Computed values

When rhombohedral Bi2Te3 (space group R-3m) is calculated with r2SCAN+D3 (remark: the highest of several in any direction), the LO phonon at Γ is 144 cm⁻¹.